{"compound": "InGaZnO4 (amorphous, low density, 5.53 g/cm³)", "system": "O atom (bonded to 2 In, 1 Ga and 1 Zn at 2.00 to 2.16 Å), quenched sample no. 6, free of defects", "method": "r²SCAN with semicore states", "remark": "such values missed their lab check; a learned potential made the glass", "¹⁷O quadrupole coupling constant (C_Q) [MHz]": -3.03}